Simulation summary

rutile TiO2, (111) film strained 50% of the way to the lattice of RuO2, space group C2/m / r²SCAN+rVV10 (remark: not checked against measurements; its symmetry isn't settled) / strain-induced energy change ΔE from the zero-stress state: 7.2 meV per formula unit / ½(σ11 + σ22) in the film plane (positive when tensile): -2.2 GPa / in-plane lattice-mismatch strain via basal parameter a (negative if compressive): -1.29 % / imposed in-plane lattice strain via the c-axis length (+ = tensile): 2.63 %
anatase phase of TiO2, (001) film at -1% biaxial strain, space group I41/amd / LDA (remark: not checked against measurements) / strain-induced energy change ΔE from the zero-stress state: 6.1 meV per formula unit / ½(σ11 + σ22) in the film plane (positive when tensile): -2.9 GPa
rutile-phase TiO2 with 1 substitutional Sn on the Ti sublattice per 8-formula-unit supercell, (101) film clamped to the lattice of IrO2, space group P-1 / PBEsol (remark: not checked against measurements; for one orientation of the dopants) / strain-induced energy change ΔE from the zero-stress state: 23.1 meV per formula unit / ½(σ11 + σ22) in the film plane (positive when tensile): -5.9 GPa / in-plane lattice-mismatch strain via basal parameter a (negative if compressive): -3.25 % / imposed in-plane lattice strain via the c-axis length (+ = tensile): 6.07 %
Ba-substituted perovskite SrTiO3 (3 Ba on Sr sites per 4 formula units), lowest arrangement found, (111) film at -2% biaxial strain, space group Pm / r²SCAN+rVV10 (remark: not checked against measurements; for one orientation of the dopants) / strain-induced energy change ΔE from the zero-stress state: 52.3 meV per formula unit / ½(σ11 + σ22) in the film plane (positive when tensile): -7.4 GPa
rutile TiO2 with 1 Al for Ti and 1 F for O in 8 formula units, lowest arrangement found, (101) film clamped to the lattice of SnO2, space group P1 / PBEsol (remark: not checked against measurements; for one orientation of the dopants) / strain-induced energy change ΔE from the zero-stress state: 124.7 meV per formula unit / ½(σ11 + σ22) in the film plane (positive when tensile): 10.5 GPa / in-plane lattice-mismatch strain via basal parameter a (negative if compressive): 4.07 % / imposed in-plane lattice strain via the c-axis length (+ = tensile): 9.43 %
rutile polymorph of TiO2, (001) film strained 25% of the way to the lattice of SnO2, space group I212121 / r²SCAN+rVV10 (remark: not checked against measurements; its symmetry isn't settled) / strain-induced energy change ΔE from the zero-stress state: 6.0 meV per formula unit / ½(σ11 + σ22) in the film plane (positive when tensile): 3.2 GPa / biaxial strain (positive = tensile): 0.89 %
Ba2TiO4 in the Ruddlesden-Popper structure, (001) film at -2% biaxial strain, space group I4/mmm / r²SCAN+rVV10 (remark: not checked against measurements) / strain-induced energy change ΔE from the zero-stress state: 58.4 meV per formula unit / ½(σ11 + σ22) in the film plane (positive when tensile): -5.0 GPa
Ca-substituted perovskite SrTiO3 (4 Ca on Sr sites per 8 formula units), one quasi-random cell, (001) film at -3% biaxial strain, space group P42mc / r²SCAN+rVV10 (remark: not checked against measurements; the perovskite cell's tilts and polarity may come from its cation order; for one orientation of the dopants) / strain-induced energy change ΔE from the zero-stress state: 82.2 meV per formula unit
SrSnO3 perovskite, (110) film at 0% biaxial strain, space group P-1 / PBEsol (remark: not checked against measurements; functionals give different space groups) / strain-induced energy change ΔE from the zero-stress state: 0.2 meV per formula unit / ½(σ11 + σ22) in the film plane (positive when tensile): 0.0 GPa
cell of 16 MgO formula units in the NaCl structure with 2 Be substituting for Mg, one quasi-random cell, (001) film clamped to the lattice of NbN, space group P1 / PBEsol (remark: not checked against measurements) / strain-induced energy change ΔE from the zero-stress state: 50.2 meV per formula unit / ½(σ11 + σ22) in the film plane (positive when tensile): 8.3 GPa / biaxial strain (positive = tensile): 4.58 %
Hf-substituted perovskite SrTiO3 (1 Hf on Ti sites per 4 formula units), (110) film clamped to the lattice of SrRuO3, space group P1 / LDA (remark: not checked against measurements; for one orientation of the dopants) / strain-induced energy change ΔE from the zero-stress state: 20.9 meV per formula unit / ½(σ11 + σ22) in the film plane (positive when tensile): -3.9 GPa / biaxial strain (positive = tensile): -0.99 %
cell of 16 MgO formula units in the NaCl structure with 4 Be substituting for Mg, one quasi-random cell, (111) film clamped to the lattice of TiN, space group P1 / LDA (remark: not checked against measurements; for one orientation of the dopants) / strain-induced energy change ΔE from the zero-stress state: 5.3 meV per formula unit / ½(σ11 + σ22) in the film plane (positive when tensile): 3.9 GPa / biaxial strain (positive = tensile): 1.23 %
SrTiO3 perovskite, (111) film clamped to the lattice of BaSnO3, space group Cc / LDA (remark: not checked against measurements) / strain-induced energy change ΔE from the zero-stress state: 387.3 meV per formula unit / ½(σ11 + σ22) in the film plane (positive when tensile): 15.5 GPa / biaxial strain (positive = tensile): 6.00 %
perovskite NaTaO3, (001) film at +1% biaxial strain, space group P21/m / PBEsol (remark: not checked against measurements) / strain-induced energy change ΔE from the zero-stress state: 10.4 meV per formula unit / ½(σ11 + σ22) in the film plane (positive when tensile): 2.9 GPa
Hf-substituted perovskite SrTiO3 (1 Hf on Ti sites per 4 formula units), (001) film at -2% biaxial strain, space group P4 / r²SCAN+rVV10 (remark: not checked against measurements; for one orientation of the dopants) / strain-induced energy change ΔE from the zero-stress state: 25.9 meV per formula unit / ½(σ11 + σ22) in the film plane (positive when tensile): -4.9 GPa
Ruddlesden-Popper Sr4Ti3O10, (001) film clamped to the lattice of SrRuO3, space group Cmce / LDA (remark: not checked against measurements; its symmetry isn't settled) / strain-induced energy change ΔE from the zero-stress state: 6.7 meV per formula unit / ½(σ11 + σ22) in the film plane (positive when tensile): 1.3 GPa / biaxial strain (positive = tensile): 0.40 %
oxygen-deficient Al-doped rutile TiO2 (2 Ti-site Al and 1 O vacancy in 16 f.u.), lowest arrangement found, (001) film at +2% biaxial strain, space group Cm / LDA (remark: not checked against measurements; the rutile cell can't hold a distortion that may lower it) / strain-induced energy change ΔE from the zero-stress state: 24.9 meV per formula unit / ½(σ11 + σ22) in the film plane (positive when tensile): 6.3 GPa
oxygen-deficient Sc-doped rutile TiO2 (2 Ti-site Sc and 1 O vacancy in 8 f.u.), lowest arrangement found, (110) film at -2% biaxial strain, space group Imm2 / r²SCAN+rVV10 (remark: not checked against measurements; for one orientation of the dopants) / strain-induced energy change ΔE from the zero-stress state: 41.5 meV per formula unit / ½(σ11 + σ22) in the film plane (positive when tensile): -10.2 GPa
Sr2TiO4 in the Ruddlesden-Popper structure, (001) film clamped to the lattice of SrVO3, space group I4/mmm / r²SCAN+rVV10 (remark: not checked against measurements) / strain-induced energy change ΔE from the zero-stress state: 39.5 meV per formula unit / ½(σ11 + σ22) in the film plane (positive when tensile): -4.7 GPa / biaxial strain (positive = tensile): -1.49 %
rutile TiO2, (111) film strained 50% of the way to the lattice of MoO2, space group C2/c / r²SCAN+rVV10 (remark: not checked against measurements) / strain-induced energy change ΔE from the zero-stress state: 24.4 meV per formula unit / ½(σ11 + σ22) in the film plane (positive when tensile): 4.8 GPa / in-plane lattice-mismatch strain via basal parameter a (negative if compressive): 2.88 % / imposed in-plane lattice strain via the c-axis length (+ = tensile): -2.88 %
cell of 16 MgO formula units in the NaCl structure with 1 Be substituting for Mg, (111) film at 0% biaxial strain, space group R3m / PBEsol (remark: not checked against measurements) / strain-induced energy change ΔE from the zero-stress state: 0.0 meV per formula unit / ½(σ11 + σ22) in the film plane (positive when tensile): 0.0 GPa
rutile TiO2 with 2 Al for Ti and 1 O vacancy in 8 formula units, lowest arrangement found, (110) film strained 50% of the way to the lattice of MoO2, space group Cm / LDA (remark: not checked against measurements) / strain-induced energy change ΔE from the zero-stress state: 49.8 meV per formula unit / ½(σ11 + σ22) in the film plane (positive when tensile): 1.1 GPa / in-plane lattice-mismatch strain via basal parameter a (negative if compressive): 3.45 % / imposed in-plane lattice strain via the c-axis length (+ = tensile): -2.89 %
rutile TiO2 with 1 Hf for Ti in 8 formula units, (110) film at -2% biaxial strain, space group C2/m / LDA (remark: not checked against measurements; for one orientation of the dopants) / strain-induced energy change ΔE from the zero-stress state: 45.3 meV per formula unit / ½(σ11 + σ22) in the film plane (positive when tensile): -12.8 GPa
rutile polymorph of TiO2, (001) film strained 25% of the way to the lattice of RhO2, space group P42/mnm / PBEsol (remark: not checked against measurements) / strain-induced energy change ΔE from the zero-stress state: 3.1 meV per formula unit / ½(σ11 + σ22) in the film plane (positive when tensile): -2.5 GPa / biaxial strain (positive = tensile): -0.68 %
Sr5Ti4O13 in the Ruddlesden-Popper structure, (001) film clamped to the lattice of SrRuO3, space group Ccc2 / r²SCAN+rVV10 (remark: not checked against measurements; its symmetry isn't settled) / strain-induced energy change ΔE from the zero-stress state: 10.5 meV per formula unit / ½(σ11 + σ22) in the film plane (positive when tensile): 1.3 GPa / biaxial strain (positive = tensile): 0.43 %